DFT results

ordered PtS0.5Se1.5, S_Pt× (next to 1 S and 5 Se) in a sheet, 24-atom supercell, referenced to the pure elements; r2SCAN meta-GGA; defect formation energy: 2.60 eV
CdPb4S5(100) (Immm, #71), d_slab = 8.2 Å; r2SCAN meta-GGA (remark: doubtful: the cells may differ in a second way, such as a distortion that only some of them made, so their differences needn't come from the stated change); surface formation energy: 0.34 J m⁻²
Y4TeSe2 (R-3m, #166), v_Se×, supercell of 28 atoms; r²SCAN+SOC; electronic density of states near the Fermi level (within about 0.4 eV): 0.646 states/eV per atom
AlCrF6(11-20) (R-3, #148), d_slab = 5.0 Å; PBEsol+SOC; magnetization M: 0.38 μB per atom
tetragonal rutile VO2; DFT-LDA; magnetization M: 0.32 μB per atom
Ga2Zr2Hf (P4/mbm, #127), Zn_Ga, 1 out of 12; r²SCAN+SOC; electronic density of states near the Fermi level (within about 0.4 eV): 1.004 states/eV per atom
Co6TaGe6 (P6/mmm, #191); PET-OMat-S (machine-learned potential); mean atomic volume: 13.0 Å³ per atom
In2ZnBa5(010) (Pbam, #55), d_slab = 14.1 Å; SevenNet-0 (machine-learned potential); surface formation energy: 0.07 J m⁻²
MnSn2Te4 (C2/m, #12); MACE-MPA-0 (machine-learned potential); lowest zone-center optical phonon frequency (negative if imaginary): 44.35 cm-1
K2NiF4-type Ca2SiO4(100), d_slab = 7.1 Å; DFT (PBEsol); conduction band minimum below the vacuum level: 1.41 eV
In2AuPd(110) (P4/mmm, #123), d_slab = 9.4 Å; HSE12 (remark: doubtful: the k-mesh, or the interpolation on it, may be too coarse); vacuum work function: 4.46 eV
HgCd4S4Te(100) (Imm2, #44), d_slab = 4.2 Å; HSE06 hybrid DFT; conduction band minimum below the vacuum level: 3.69 eV
PdCo3Ti4 (R-3m, #166), Co_Pd×, 32-atom supercell, referenced to the pure elements; r2SCAN meta-GGA; defect formation energy: -0.15 eV
HgCd2Se2Te(100) (Imm2, #44), d_slab = 11.0 Å; MS2; ionization potential (IP): 5.31 eV
AsNbO4 (P-1, #2), Cu_i×, 36-atom supercell, referenced to the pure elements; r²SCAN+D3(BJ)-ATM (remark: doubtful: it includes the strain energy of another functional's geometry); defect formation energy: 1.85 eV
K2HOBr(010) (P21/m, #11), d_slab = 8.4 Å; DFT-LDA (remark: doubtful: it includes the strain energy of another functional's geometry); surface formation energy: 0.33 J m⁻²
GaAlInN3 (Cc); DFT (PBEsol); mean atomic volume: 12.3 Å³ per atom
In2CoSc3 (P4/mmm, #123); DFT (PBEsol); electronic density of states near the Fermi level (within about 0.4 eV): 0.611 states/eV per atom; spin polarization near the Fermi level: -5.04 %; maximum local spin moment: 0.844 μ_B
UFe8Al4 (C2/m), neutral U-on-Fe antisite (site 2 of 2), 26-atom cell; DFT-LDA (remark: doubtful); electronic density of states near the Fermi level (within about 0.4 eV): 1.098 states/eV per atom; spin polarization near the Fermi level: -24.77 %; total magnetic moment per cell: 16.18 μ_B; maximum local spin moment: 1.951 μ_B
ZnCu2SiSe2Te2 (Fmm2, #42); HSE06 hybrid DFT; a: 8.090 Å; length of lattice vector b: 8.257 Å; unit-cell edge length c: 11.55 Å; crystal density: 5.457 g/cc; mean distance to the closest neighbouring atom: 2.429 Å; Cu–neighbour distance averaged over the 4 closest atoms: 2.503 Å
Mn2Ge (P63/mmc, #194), As_Ge, As doping level: 16.7%; r2SCAN meta-GGA; electronic density of states near the Fermi level (within about 0.4 eV): 0.533 states/eV per atom; spin polarization near the Fermi level: -16.55 %; total magnetic moment per cell: 38.78 μ_B; maximum local spin moment: 3.483 μ_B
MnCuSeTe (Cm, #8), Se_Te×, 32-atom supercell, referenced to the pure elements; DFT (PBEsol); defect formation energy: -0.39 eV
NbNaK2Se4 (I-42m, #121); HISS; calculated E_gap: 2.71 eV
Sn3RuY(100) (I4mm, #107), d_slab = 9.3 Å; r2SCAN meta-GGA (remark: doubtful: the cells may differ in a second way, such as a distortion that only some of them made, so their differences needn't come from the stated change); surface formation energy: 0.73 J m⁻²
HfY2CaAs4 (P2/m, #10); MS-B86bl; electronic density of states near the Fermi level (within about 0.4 eV): 0.150 states/eV per atom
AuCaAs (P-6m2, #187); rev-vdW-DF2; electronic density of states near the Fermi level (within about 0.2 eV): 0.289 states/eV per atom; ⟨vF⟩: 4.489 10⁵ m/s
AlYSi2 (P-3m1, #164); MS-B86bl; electronic density of states near the Fermi level (within about 0.4 eV): 0.294 states/eV per atom
Ti3FeS6 (P-31c), neutral Fe-on-Ti antisite (site 2 of 2), 40-atom cell; r2SCAN meta-GGA; average outward movement of the atoms coordinating the defect site: 0.012 Å; largest displacement magnitude among host-lattice atoms: 0.166 Å
Sn2NiY6 (P-62m, #189); r2SCAN meta-GGA; a: 8.508 Å; unit-cell edge length c: 3.923 Å
Ni2NbHfSi4 (P4mm, #99); EV93 (remark: doubtful); maximum local spin moment: 0.273 μ_B
Bi2Sb2Ga2Te9 (C2/m, #12), nanosheet, 2-layer slab; r²SCAN+SOC; conduction band minimum below the vacuum level: 4.69 eV
RbHS (R3m); HSE06 hybrid DFT; calculated Eg^dir: 4.184 eV